| compound | symmetry | functional | result |
|---|---|---|---|
| InRh3V2 | P4/mmm | r2SCAN | magnetic moment per atom 0.00 μ_B/atom |
| C22H14N4O4 | P-1 | r²SCAN+rVV10 | n(C 2p) per atom summed over filled states 2.7; centre of gravity of the occupied C 2p states with respect to the top of the valence band -5.41 eV; n(H 1s) per atom summed over filled states 0.6; centre of gravity of the occupied H 1s states with respect to the top of the valence band -6.98 eV; n(O 2p) per atom summed over filled states 4.4; centre of gravity of the occupied O 2p states with respect to the top of the valence band -4.36 eV |